DFT results

According to r2SCAN on HSE06 geometries, an yttrium-for-silicon substitution in quartz (SiO2) in #154 (charge 0, spin 1/2, about C1 symmetry, nucleus: O with 1 Si at 1.58 Å and 1 Y at 2.07 Å, 2.83 Å from the atom with the most spin) (remark: in a test radical the isotropic part was over 25% off the all-electron value) has a ¹⁷O isotropic hyperfine coupling constant of -14.1 MHz and a ¹⁷O anisotropic HFCC A_aniso (A∥ = A_iso + 2A_aniso) of -8.44 MHz.
According to HSE06, Cl-doped amorphous Ga-Zn-O (one Cl_O, Ga:Zn = 1:2) (at an O site originally bonded to Ga at 1.92 Å, Zn at 1.96 Å, Zn at 1.99 Å, Zn at 2.09 Å) (remark: a learned potential made the glass; not checked against measurements; one site in one model; includes a lasting rearrangement of the glass) has a ΔE_rxn of O vacancy filling (½Cl2 reference, charge 0 → +1, EF = EC, negative when favored) of -1.49 eV and a ΔE_rxn of O vacancy filling (½Cl2 reference, charge +2 → +1, EF = EC, negative when favored) of -2.21 eV.
At the rev-vdW-DF2 level, MoCp(NO) adsorbed on Mo(110) shows a net charge of the adsorbed species by Bader analysis of -1.20 e, a ΔΦ_ads at an area of 1.12 nm² per adsorbate of -0.66 eV and a harmonic ν_max of the adsorbate of 3152 cm⁻¹.
At the r2SCAN+rVV10 on rescaled r2SCAN geometries level, the bound I–vacancy pair, with the vacancy on the Sc site, in ScAl3 in #221 (I next to 3 Sc and 9 Al, one Al atom moved from its own site to a site of Sc, including the vacancy's formation, I taken from I2 gas, removed Sc referred to the pure element) (remark: not checked against measurements) shows a solution energy E_sol excluding zero-point energy of 5.37 eV and an E_sol incl. r2SCAN ZPE of 5.38 eV.
At the r2SCAN+rVV10 level, tetrakis(ethylmethylamido)hafnium adsorbed on a full inhibitor layer of aniline (bound by aniline → C6H6N* + ½ H2; 1.9 per nm²), less one molecule per cell, on clean (0001) surface of ruthenium (1.57 nm² cell) (remark: not checked against measurements) shows a molecular adsorption energy, E(surface + molecule) − E(surface) − E(molecule) of -3.12 eV.
According to r2SCAN+rVV10//rev-vdW-DF2, the reaction Al(C2H5)3* + Ti(N(CH3)2)2Cl2* → Al(C2H5)3Cl* + Ti(N(CH3)2)2Cl* on Al-terminated γ-TiAl(110) (remark: the same calculation in rev-vdW-DF2 missed its lab check; close to its periodic image, so may depend on the cell's size; the slab's lower magnetic state isn't used; further bonds break past the saddle) has an Ea relative to separately adsorbed reactants of 1.07 eV.
At the transition-state theory on HSE06-D3(BJ)//r2SCAN+rVV10 level, the reaction [C2H3O2]* + MoO2Cl2 → Cl* + [C2H3O2]MoO2Cl* at a full inhibitor layer of acetic acid (bound by AcOH + OH* → C2H3O2* + H2O; 5.4 per nm²), less one molecule per cell, on non-crystalline Al2O3 with 7.2 surface OH groups per square nanometer (1.11 nm² cell, gas at 10 Pa) (remark: not checked against measurements; one patch of a glass that a learned potential made; the product can fall back, so it assumes a further step that takes 1 s; the reference layer relaxed to a lower form; the slab has a lower form; with estimated vibrations) shows a log10 of the net rate per site in s⁻¹ at 250 °C, for this reaction in the absence of competing ones of -11.3, a log10 of the net rate per site in s⁻¹ at 400 °C, for this reaction in the absence of competing ones of -11.9 and a log10 of the net rate per site in s⁻¹ at 550 °C, for this reaction in the absence of competing ones of -12.3.
At the one-shot HSE06 on r2SCAN+rVV10 orbitals and geometries level, an unsupported 4-cation-layer slab model of the brookite TiO2 (111) surface (indexed on a 9.2 × 5.4 × 5.1 Å cell, bare) (remark: this method missed its lab check; the k-mesh can miss a band edge) shows an E_vac − E_VBM(bulk) averaged over both surfaces of 8.25 eV.
At the optB88-vdW//r2SCAN+rVV10 level, the reaction F* + Hf(NMe2)4 → NMe2* + HfF(NMe2)3 (Hf(NMe2)4 = tetrakis(dimethylamido)hafnium) on amorphous Si3N4 with 4.3 F and 4.3 NH per nm² (1.16 nm² cell) (remark: r2SCAN+rVV10 missed its lab check on barriers; its edge-sharing tetrahedra may be unusually reactive; one patch of a glass that a learned potential made; the slab has a lower form) shows an ETS − EIS, with the adsorbed state as initial state (IS) of 0.99 eV and a ΔE‡ relative to the separated reactants of -0.50 eV.
At the r2SCAN+rVV10 level, sulfur substituting for tin in a free-standing black-phosphorus-like puckered SnS monolayer (remark: the same atoms are lower as another defect; an unsure charge correction; such values missed their lab check) shows a (0/2-) charge transition level above the VBM of 0.77 eV, a (0/2-) charge transition level below the CBM of 1.10 eV and a charge-state transition energy E(0/-2) on the absolute vacuum scale of -4.18 eV.
At the r2SCAN with semicore states level, an O atom (bonded to 2 Ga and 2 Zn at 1.88 to 2.05 Å) in a-InGaZnO (In:Ga:Zn = 1:3:6) (defect-free, quenched sample 4) (remark: such values missed their lab check; a learned potential made the glass) shows a C_Q(¹⁷O) of 2.54 MHz.
At the RPBE//r2SCAN+rVV10 level, the reaction C2H2(g) → C2H2* (addition to dangling bonds; one C atom bonds to each site) at the two atoms of one dimer (bare Si and bare Si) on clean Si(001)-2×1 (2.36 nm² cell) (remark: not checked against measurements) shows a ΔE_rxn from the separated reactants to the product of -2.34 eV.
According to optB88-vdW//r2SCAN+rVV10, an inhibitor layer of 1,3-dimethylimidazol-2-ylidene (bound by IMe → C5H7N2* + ½ H2) on clean (110) surface of tungsten (1.48 nm² cell) (remark: r2SCAN+rVV10 missed its lab check on layers' densities and losses; the full layer is bonded otherwise than a lone molecule) has a reaction energy per added molecule from 2.7 to 3.4 per nm² of -2.15 eV and a reaction energy per added molecule from 3.4 to 4 per nm² of -1.16 eV.
At the PBEsol level, a cluster of 2 Cu atoms on the clean (100) surface of distorted cubic TaN (lowest flat-lying form) (remark: a soft, vacancy-free slab, unlike the real crystal) shows a d_min(Cu-Cu) in the cluster of 2.32 angstrom, a nearest-neighbour distance to surface N of 1.93 angstrom, a net Bader charge of the cluster of -0.14 e, a μ_spin(cluster), Hirshfeld of 0.0 Bohr magnetons and an adhesion energy relative to the free cluster frozen in its supported geometry (positive = bound) of 3.37 eV.
According to PBEsol, sulfur on a lattice site in diamond (C) (charge +1, 1 unpaired electron) (remark: from a small supercell, whose images affect the defect strongly; the force constants are rough) has a S self-force constant along the softest principal axis of 33.6 eV/Å², an on-site force constant of S along the intermediate principal axis of 46.9 eV/Å² and an on-site force constant of S along the stiffest direction of 46.9 eV/Å².
At the PBE0-D3(BJ) level, the gas-phase reaction IrI4 → IrI3 + I shows an initial-state Ir-I bond length for the ligand that is lost of 2.526 angstrom, a total bond order to the leaving ligand (Wiberg-Mayer analysis) of 0.81, a relaxed force constant of the breaking bond of 192 N/m, a Bader charge of the leaving ligand in the reactant of -0.12 e and a vertical electronic dissociation energy (unrelaxed fragments) of 274 kJ mol⁻¹.